Simulation summary

Within GGA-PBEsol, FrAgSnCl2F4 [C2, No. 5] (ε_biax = +0.8% in the (001) plane) is found to have a strain energy per atom of 0.289 meV per atom and a mean in-plane stress σ_∥ (positive = tensile) of 0.228 GPa. CaMgPH [R-3m, No. 166] ((0001)-plane biaxial strain: +2%, cell clamped out of plane) was studied in PET-MAD-S 1.6 (machine-learned potential), where its strain energy per atom equals 6.248 meV per atom and its mean in-plane stress σ_∥ (positive = tensile) equals 2.591 GPa. CuGaSnSe4 [I-4, No. 82] (ε_biax = -2% in the (001) plane) was studied in r²SCAN, where its strain energy per atom equals 3.900 meV per atom and its mean in-plane stress σ_∥ (positive = tensile) equals -1.244 GPa. Chevrel-phase Mo3Te4 (ε_biax = +0.8% in the (11-20) plane) was studied in GGA-PBEsol, where its strain energy per atom equals 0.488 meV per atom and its mean in-plane stress σ_∥ (positive = tensile) equals 0.409 GPa. Hg4ZnSeTe4 [I-4m2, No. 119] (ε_biax = -1% in the (001) plane) was studied in Stillinger-Weber (force field), where its strain energy per atom equals 1.124 meV per atom and its mean in-plane stress σ_∥ (positive = tensile) equals -0.573 GPa. Pb2Ti4O9F2 [C2/m, No. 12] (ε_biax = -2% in the (010) plane) was studied in PET-OMat-S (machine-learned potential), where its strain energy per atom equals 5.405 meV per atom and its mean in-plane stress σ_∥ (positive = tensile) equals -3.417 GPa. TiCoCu [I4mm] (+0.8% biaxial strain in the (001) plane) was studied in MACE-MPA-0 (machine-learned potential), where its strain energy per atom equals 1.496 meV per atom and its mean in-plane stress σ_∥ (positive = tensile) equals 2.304 GPa. Within PET-OMat-S+D3(BJ) (machine-learned potential), ordered Hf0.5Zr0.5Se5 [Amm2, No. 38] (ε_biax = -1.2% in the (001) plane) is found to have a strain energy per atom of 2.472 meV per atom and a mean in-plane stress σ_∥ (positive = tensile) of -1.352 GPa. Within GGA-PBEsol, K2GeF6 [P-3m1] (+1.2% biaxial strain in the (0001) plane) is found to have a strain energy per atom of 0.371 meV per atom and a mean in-plane stress σ_∥ (positive = tensile) of 0.849 GPa. Within GGA-PBEsol, PbGeSeO6 [P312, No. 149] (uniaxially strained by +0.75% along [0001]) is found to have a strain energy per atom of 0.269 meV per atom and an axial stress under uniaxial loading (tensile positive) of 0.900 GPa. Cu2HgSnTe4 [I-42m, No. 121] (uniaxially strained by -1.2% along [001]) was studied in PET-OMat-S (machine-learned potential), where its strain energy per atom equals 0.385 meV per atom and its axial stress under uniaxial loading (tensile positive) equals -0.317 GPa. Within CHGNet 0.3.0 (machine-learned potential), HfNiAl [P-62m] (-3.6% uniaxial strain along [1-100], other dimensions held) (remark: doubtful: it relaxed to a cell whose proportions differ from the given one's by over 8%) is found to have a strain energy per atom of 10.72 meV per atom and an axial stress under uniaxial loading (tensile positive) of -6.432 GPa. Ba2AuN [Cmcm, No. 63] (ε_biax = -2% in the (001) plane) was studied in r²SCAN, where its strain energy per atom equals 6.091 meV per atom and its mean in-plane stress σ_∥ (positive = tensile) equals -1.803 GPa. Cd2TaN3 [C2/m, No. 12] (uniaxially strained by +1.6% along [100]) was studied in GGA-PBEsol, where its strain energy per atom equals 1.891 meV per atom and its axial stress under uniaxial loading (tensile positive) equals 3.001 GPa. Within PET-OMat-S (machine-learned potential), NbV2P [Cmcm, No. 63] (ε_biax = -2% in the (001) plane) is found to have a strain energy per atom of 12.11 meV per atom and a mean in-plane stress σ_∥ (positive = tensile) of -7.142 GPa. Within PET-MAD-S 1.6 (machine-learned potential), stannite Cu2ZnSiTe4 (uniaxially strained by +1.5% along [110]) is found to have a strain energy per atom of 1.194 meV per atom and an axial stress under uniaxial loading (tensile positive) of 0.985 GPa.